Simulation summary

aluminium nitride, calcium–zinc defect pair (Ca_Al–Zn_Al), charge 0, spin 1, about C1 symmetry; DD-PBE0 on HSE06 geometries; integrated spin density summed over all Al sites: 0.00 electrons; integrated spin density summed over all Ca sites: 0.09 electrons; integrated spin density summed over all N sites: 1.89 electrons; integrated spin density summed over all Zn sites: 0.02 electrons
HF-exposed β-Si3N4(10-10) with 4.5 NH2/nm² and 4.5 NH/nm², after 1.5 HF/nm² had adsorbed, 1.32 nm² cell; HSE06//r2SCAN+rVV10; vacuum level shift relative to the unmodified surface, referenced to the electrostatic potential deep in the slab: 0.22 eV
HF-mediated Ge–O bond scission in the SiGe model cluster Ge(SiH3)3-OH in water, 3 further explicit waters, etchant at 1 mol/L, direct path with no adduct; LC-ωPBE-D3(BJ)/SMD//B3LYP-D4 (remark: this method missed its lab check; the change with temperature is unreliable); log10 of the reaction rate per bond in 1/s from the Eyring equation at 80 °C with 1 M etchant: 1.4
indium monophosphide (F-43m), ordered alloy formed by replacing 1 out of every 8 P atoms with N, neutral In8P7N cell of symmetry F-43m, in tension along [111], other stresses relaxed; r²SCAN (remark: on a k-mesh that may miss the band edges; past the peak, where the crystal may have given way); theoretical bandgap between the highest occupied and lowest unoccupied states when strained 10.3% in tension (zero if the guest species contributes free carriers): 0.00 eV
Si-O bond scission in SiF3-OHf(OH)3 (Hf silicate cluster model) by aqueous F⁻, 3 further explicit waters, etchant at 1 mol/L, associative path; LC-ωPBE-D3(BJ)/SMD//B3LYP-D4 (remark: this method missed its lab check; the metal has fewer neighbors than in many solids, so may react far more easily than its film; the metal may hold too few waters; forms with a further bridge, which can be much lower, were left out); Gibbs free energy of activation ΔG‡ at 25 °C for the greatest climb from the reactants or any previously reached minimum: 41.6 kJ/mol; log10 of the reaction rate per bond in 1/s from the Eyring equation at 25 °C with 1 M etchant: 5.5
dissociation of adsorbed AlH2 into adsorbed AlH and H on the Al/Ru-terminated RuAl(110) surface; rev-vdW-DF2; d(Al–H) at the transition state for the bond being cleaved: 2.51 Å; absolute value of the transition-state imaginary frequency, frozen slab: 389 cm^-1; total net Bader charge of the adsorbed species in the TS geometry: 0.83 e; zero-point vibrational energy correction to the forward reaction barrier: -0.05 eV
amorphous In-Ga-Zn oxide (In:Ga:Zn = 3:2:1), O atom (bonded to 2 Ga and 1 Zn at 1.82 to 2.18 Å), defect-free, quenched sample 5; LAK on r2SCAN geometries (remark: such values missed their lab check; a learned potential made the glass); oxygen-17 quadrupolar coupling C_Q: 4.50 MHz
ordered Hf0.5Zr0.5O2 (Pc), tantalum–vacancy defect pair (Ta_Hf–V_O), polar orthorhombic phase, Hf and Zr in alternate (001) planes, charge -2, spin 1/2, on the O site with 1 Hf and 2 Zr at a mean 2.11 Å, about C1 symmetry, nucleus: O with 2 Zr at 2.08 to 2.20 Å, 1 Hf at 2.15 Å and 1 Ta at 2.38 Å, 2.38 Å from the atom with the most spin; r2SCAN on HSE06 geometries (remark: in a test radical the isotropic part was over 25% off the all-electron value); ¹⁷O isotropic hyperfine coupling constant: -10.6 MHz; anisotropic ¹⁷O hyperfine coupling constant b (A∥ = a + 2b): -2.93 MHz
amorphous In-Ga-O with In:Ga = 1:5, O atom (bonded to 3 Ga at 1.82 to 1.96 Å), defect-free, quenched sample 8; LAK on r2SCAN geometries (remark: such values missed their lab check; a learned potential made the glass); oxygen-17 quadrupolar coupling C_Q: 5.85 MHz
zinc telluride, cobalt atom occupying a zinc lattice site, net spin 3 μB at charge 0 and 2 μB at charge -1; HISS (remark: such values missed their lab check); FWHM at 0 K of the luminescence from electron capture by a centre of charge 0: 0.11 eV; luminescence band width at 0 K for capture of a hole by the defect with charge -1: 0.12 eV
Pd atom occupying an Mo site in amorphous Mo2C, mean over sites; RPBE on r2SCAN geometries (remark: not checked against measurements; a learned potential made the glass); E_sub with μ_Pd and μ_Mo set to the bulk elements: 0.59 eV
the aqueous cleavage of the Si-O bond of Si(CH3)2(OH)-OSi(OH)3 (a cluster model of a low-k organosilicate) by water (helped by NH3), 3 further explicit waters, etchant at 1 mol/L, associative path; ωB97M-V/SMD//B3LYP-D4 (remark: this method missed its lab check); Gibbs free energy of activation ΔG‡ at 25 °C for the greatest climb from the reactants or any previously reached minimum: 87.6 kJ/mol; log10 of the reaction rate per bond in 1/s from the Eyring equation at 25 °C with 1 M etchant: -2.5; common logarithm of the per-bond second-order rate constant k_2 in L mol⁻¹ s⁻¹ (Eyring theory, 25 °C, infinite dilution): -2.5
4H-carborundum (P63mc), magnesium–vacancy defect pair (Mg_Si–V_C), 4H polytype, charge -2, on the C site with 4 Si at 1.88 to 1.90 Å and the Si site with 4 C at 1.88 to 1.89 Å, atom: Mg with 3 C at 2.10 to 2.16 Å, part of the defect; r²SCAN (remark: the vacancy's electrons may be shared out unevenly); ground-state Bader charge of Mg: 1.57 e
freestanding GaN thin film with (0001) orientation and 6 cation layers derived from the wurtzite structure (P63mc), 2×2 cell, with 4 × (F⁻ added on the positive face and H⁺ added on the negative face) per 35 Å² cell; LDA on r2SCAN+rVV10 geometries (remark: not checked against measurements; the relaxation didn't fully converge; unsure, as the film's gap is nearly or fully closed in r2SCAN+rVV10; sensitive to the arrangement of H); E_vac(P+ face) − E_vac(P− face): 6.23 eV
Zn_2 cluster on the clean TiC(100) surface, lowest form found, unreacted with the surface; PBEsol (remark: the same calculation in r2SCAN+rVV10 missed its lab check); average adatom–adatom binding energy per atom of the cluster, isolated-adatom reference (positive = attractive): 0.50 eV; energy required to detach a single atom from the cluster onto the bare surface as an isolated adatom: 0.99 eV; E_form per atom (vs. bulk metal): 0.70 eV; binding energy per atom relative to free atoms (positive = bound): 0.88 eV
Ru(dmbd)(CO)3* → Ru(CO)3* + dmbd* on Ru(0001) with 7.5 NH nm⁻² preadsorbed, 1.59 nm² cell, dmbd: 2,3-dimethylbutadiene; harmonic transition-state theory on r2SCAN+rVV10//rev-vdW-DF2 (remark: the same calculation in rev-vdW-DF2 missed its lab check on clean surfaces' barriers; the layer has a lower arrangement that the search missed; a lower path may have been missed; only an estimate, as no saddle converged; may be too fast, as any rise to the separated fragments isn't counted); log10 of the reactive sticking probability at 300 °C, assuming no blocking by the layer: 0.0
Si–O bond cleavage in SiF3-OSi(OH)3 (a cluster model of SiO2) by F⁻ in aqueous solution, no further explicit waters, etchant at 1 mol/L, associative path; ωB97M-V/SMD//B3LYP-D4 (remark: this method missed its lab check; rough, as its top isn't a saddle; with so few waters the barrier may be far off); Gibbs free energy of activation ΔG‡ at 25 °C for the greatest climb from the reactants or any previously reached minimum: 143.0 kJ/mol; log10 of the reaction rate per bond in 1/s from the Eyring equation at 25 °C with 1 M etchant: -12.3; common logarithm of the per-bond second-order rate constant k_2 in L mol⁻¹ s⁻¹ (Eyring theory, 25 °C, infinite dilution): 7.7
gallium monoarsenide, arsenic–boron defect pair (As_Ga–B_Ga), charge 0, Cs symmetry; r²SCAN; ⟨d(B–As)⟩ (defect B, 4 neighbors, 64-site cell, 1 k-point): 2.147 Å; net spin magnetic moment: 0 μB
α-aluminum(III) oxide (R-3c), silicon at an interstitial site, charge +2; r²SCAN; Si self-force constant (same in all directions): 39.7 eV/Å²
gaseous As(NHMe)3, name: tris(methylamino)arsine; G0W0@ωB97X-D3(BJ)//ωB97X-D3(BJ) (remark: not checked against measurements); IE of occupied level 16, numbered from the top with degenerate levels merged: 21.4 eV; IE of occupied level 17, numbered from the top with degenerate levels merged: 22.1 eV; IE of occupied level 18, numbered from the top with degenerate levels merged: 26.7 eV; IE of occupied level 19, numbered from the top with degenerate levels merged: 27.7 eV
adsorbate-free cubic-phase TaN(100) with structural distortion, Si atom (bonded to H and 3 N, and to N of the surface) of intact adsorbed SiH(NMe2)3, coverage 0.65 per nm²; PBEsol ΔSCF on r2SCAN+rVV10 geometries (remark: its lab check passed, but had no case like this; the thin slab distorts; the surface is metastable, as it has a lower form; the slab is probably too thin, so it may be 0.4 eV off); Si 2p3/2 core-level binding energy relative to E_F (calibrated against one experimental peak): 101.75 eV
anatase (titanium(IV) oxide), Pt_i diffusion, path: the lowest for long-range travel, charge +2; PBEsol (remark: not checked against measurements); migration barrier: 1.55 eV; ΔV_m (> 0 if the migration barrier rises under compression): 4.6 Å^3; rate of change of the diffusion barrier with equibiaxial tensile strain in the (001) plane: 3 meV/%; min. dE_m/dε over orientations (uniaxial stress ∥ [100], tensile ε > 0): -57 meV/%; largest (most positive) strain coefficient of the migration energy among orientations, under uniaxial tension along [100]: 59 meV/%
oxygen interstitial close to the amorphous ZrO2/amorphous SiO2 interface, 0.4 Å into the amorphous ZrO2 from interface 1, bonded to 1 O + 1 Zr at charge +2, bonded to 1 Si + 1 Zr at charge -2; HSE06 (remark: one site in one model; this method missed its lab check); a_iso (17O, atom with the most spin, q = +1): -43.7 MHz
C replacing Ga near the interface between an Al2O3 overlayer and GaN(0001), 3.3 Å into the GaN from interface 1, the Ga face, (0001), of GaN against Al2O3; HISS (remark: one site in one model; the same calculation in HSE06 missed its lab check); +1/-1 trap level above the GaN valence band edge: 3.52 eV
amorphous In-Ga oxide (In:Ga = 2:1), O atom (bonded to 2 In and 2 Ga; to 1 In and 2 Ga without the defect; 3.45 Å from the defect) at interstitial H (charge +1; as a hydroxyl; nearest metals In at 2.6 Å, In at 2.8 Å, In at 2.8 Å, Ga at 3.3 Å and In at 3.6 Å); LAK on r2SCAN geometries (remark: such values missed their lab check; a learned potential made the glass); oxygen-17 quadrupolar coupling C_Q: 3.03 MHz
transformation of H2O plus Cd(OH)(SH)(H2O)2 into H2S plus Cd(OH)2(H2O)2 under aqueous conditions, undissociated molecules at 1 mol/L in pure water, no explicit solvent; PBE0-D3(BJ)/SMD//B3LYP-D4 (remark: checked against only a few measurements); Gibbs free energy change for the reaction at 25 °C: 75.3 kJ/mol
Ta at the Σ5 (001) twist GB in fcc Cu, one solute atom per 0.64 nm²; RPBE (remark: the same calculation in r2SCAN missed its lab check); segregation energy at the most stable site, relative to a substitutional site in bulk Cu (negative = favorable segregation): -0.35 eV
amorphous In-Zn-O with In:Zn = 1:2, Zn atom (with a share of the trapped electrons; neighbours O at 1.87, 1.89 and 1.89 Å; nearest metal Zn at 2.91 Å; 2.4 Å from the defect) at an O vacancy (charge 0; the missing O was bonded to 2 In and 2 Zn; nearest metals In at 1.5 Å, Zn at 1.9 Å, Zn at 2.4 Å, In at 2.5 Å and Zn at 2.9 Å); LAK ΔSCF on r2SCAN geometries (remark: not checked against measurements; a learned potential made the glass; includes a lasting rearrangement of the glass); Zn 2p XPS binding energy shift vs. the mean over Zn atoms in the defect-free film: 0.13 eV
aqueous-phase Si–F hydrolysis of Si(OH)3-F by H2O, 4 further explicit waters, in pure water, associative path; DLPNO-CCSD(T)/CBS//B3LYP-D4 plus ωB97M-V/SMD solvation (remark: this method missed its lab check); Gibbs free energy of association of the separated reactants into the reactant complex at 25 °C: 12.3 kJ/mol; Gibbs free energy of the first transition state (Si-O bond formation) relative to the separated reactants at 25 °C: 44.6 kJ/mol; G(first intermediate, adduct) − G(separated reactants) at 25 °C: 36.1 kJ/mol; ΔG of the second intermediate vs. separated reactants (adduct, 25 °C): 57.9 kJ/mol; free energy of the third transition state (Si-F bond breaking) with respect to the isolated reactants at 25 °C: 88.7 kJ/mol; Gibbs free energy change from the separated reactants to the product complex at 25 °C: 37.8 kJ/mol
InGaZnO4 (P2/m), Hf on In's site next to Zn on Ga's site, Ga and Zn ordered in rows, charge +1, spin 1/2, on the In site with 6 O at a mean 2.19 Å, about Cs symmetry, nucleus: Zn with 5 O at 1.96 to 2.20 Å, 2.05 Å from the atom with the most spin, mean of 2 alike; PBEsol on HSE06 geometries (remark: not a gapped ground state in this method); ⁶⁷Zn quadrupolar coupling constant C_Q: 10.6 MHz; Voronoi spin population of the atom: 0.020 electrons
hafnium(IV) oxide (Pca21), nitrogen–nitrogen defect pair (N_O–N_O), in its lowest form at each charge; DD-r2SCAN (remark: the spin is unsure; a doubtful electronic state; not checked against measurements); (+/2+) double donor level above the valence band: 2.58 eV; pressure coefficient of ε(+2/+1) − E_V: -9 meV/GPa; pressure coefficient of the depth of the (+2/+1) charge transition level below the conduction band edge: 21 meV/GPa
cleavage of the Ge–Ge bond in the Ge cluster model Ge(GeH3)(OH)2-GeH3 by aqueous OH⁻, 2 further explicit waters, etchant at 1 mol/L, associative path; ωB97M-V/SMD//B3LYP-D4 (remark: this method missed its lab check; the change with temperature is unreliable; ωB97M-V's barriers for Ge and SiGe are far above those from measured etch rates); Gibbs free energy of activation ΔG‡ at 80 °C for the greatest climb from the reactants or any previously reached minimum: 69.5 kJ/mol; log10 of the reaction rate per bond in 1/s from the Eyring equation at 80 °C with 1 M etchant: 2.6